Calculated properties

A (110) slab of Zr$_{2}$TiNbN$_{4}$ (P4mm) (4.4 Å slab) was studied in r2SCAN+SOC (remark: doubtful: it includes the strain energy of another functional's geometry), where its surface energy γ equals 1.43 J/m^2. Within HSE, a (11$\bar{2}$0) slab of InB$_{2}$P$_{2}$As (P3m1) (7.0 Å slab) (remark: doubtful: it includes the strain energy of another functional's geometry) is found to have a surface energy γ of 0.44 J/m^2. Within BEEF-vdW, a (100) slab of InMnF$_{3}$ (Ama2) (6.1 Å slab) (remark: not the ground state; doubtful: it includes the strain energy of another functional's geometry) is found to have a surface energy γ of 0.19 J/m^2. A (10$\bar{1}$0) slab of MgRh$_{3}$In$_{2}$ (P$\bar{3}$m1) (11.6 Å slab) was studied in HSE03 (remark: doubtful: it includes the strain energy of another functional's geometry), where its surface energy γ equals 1.89 J/m^2. A (110) slab of Zr$_{2}$ZnIn (P4/mmm) (8.6 Å slab) was studied in r2SCAN+D3(BJ), where its surface energy γ equals 1.74 J/m^2. Within r²SCAN, a (11$\bar{2}$0) slab of CuGePS (R3m) (7.5 Å slab) is found to have a surface energy γ of 0.69 J/m^2. A (110) slab of TiV$_{2}$ (I4/mmm) (10.7 Å slab) was studied in HSE (remark: doubtful: it includes the strain energy of another functional's geometry), where its surface energy γ equals 2.39 J/m^2. Within LDA, a (11$\bar{2}$0) slab of RbNbCl$_{6}$ (R$\bar{3}$) (14.1 Å slab) (remark: doubtful: it includes the strain energy of another functional's geometry) is found to have a surface energy γ of 0.08 J/m^2. A (11$\bar{2}$0) slab of ZnBi$_{2}$O$_{6}$ (P$\bar{3}$1m) (10.9 Å slab) was studied in HSE, where its surface energy γ equals 0.82 J/m^2. A (001) slab of LaIr$_{4}$Ge$_{6}$ (I$\bar{4}$2m) (8.9 Å slab) was studied in optB88-vdW (remark: doubtful: it includes the strain energy of another functional's geometry), where its surface energy γ equals 1.15 J/m^2. A (010) slab of PtSbSe (Pmn2$_{1}$) (5.2 Å slab) was studied in MACE-MPA-0 (machine-learned potential), where its surface energy γ equals 1.13 J/m^2. A (10$\bar{1}$0) slab of MgCd$_{2}$Se$_{3}$ (P$\bar{3}$m1) (10.3 Å slab) was studied in MS2 (remark: doubtful: it includes the strain energy of another functional's geometry), where its surface energy γ equals 0.71 J/m^2. The (001) surface of Mo3Pd2N (P4132) (6.8 Å film) was studied in HSE (remark: doubtful: it includes the strain energy of another functional's geometry), where its surface energy γ equals 2.70 J/m^2. Within HSE, a (001) slab of Al (P4$_{1}$32) (5.2 Å slab) (remark: doubtful: it includes the strain energy of another functional's geometry) is found to have a surface energy γ of 0.90 J/m^2. When Al (Fm-3m) is measured, the mean surface energy is 1.1 J/m² (300 K, approximate). A (11$\bar{2}$0) slab of Ti$_{4}$GeC$_{2}$Bi (P$\bar{6}$m2) (6.3 Å slab) was studied in r²SCAN, where its surface energy γ equals 1.80 J/m^2. Within HSE, the (001) surface of TiPd2 (I4/mmm) (8.6 Å film) (remark: doubtful: it includes the strain energy of another functional's geometry) is found to have a surface energy γ of 1.74 J/m^2.